| Formula | Case | Functional | Remark | Result |
|---|---|---|---|---|
| free-standing (101) slab of monoclinic (P21/c) Hf0.5Zr0.5O2 with 8 cation layers | Hf and Zr in alternate planes, with 3 H2O taken up on each face per 41 Å² cell | r2SCAN on r2SCAN+rVV10 geometries | the same calculation in r2SCAN+rVV10 missed its lab check | surface energy σ (mean of both faces, relative to the crystal and free H2O at 0 K) 0.0 J/m2; total-energy change on adsorption per H2O added to the pristine slab (negative if stabilizing) -1.515 eV |
| free-standing β-Ga2O3 (010) slab (C2/m phase) with 10 cation layers | indexed on a 12.2 × 3.0 × 5.8 Å cell, with 2 × (3 O replaced by 2 N) on each face per 69 Å² cell | r2SCAN+rVV10 | not checked against measurements; it may have no barrier to the lower form; only metastable | surface energy σ (mean of both faces, relative to the crystal and free NH3 and H2O at 0 K) 3.5 J/m2; energy relative to the bulk β (C2/m) phase and free NH3 and H2O at 0 K 749.3 meV per cation; E_sub per 2 N replacing 3 O (bare film reference, NH3 source, H2O by-product, negative if favorable) 3.650 eV; energy relative to the most stable structure found for this film 10 meV per cation; magnitude of the vacuum-level offset between the two faces 0.03 eV |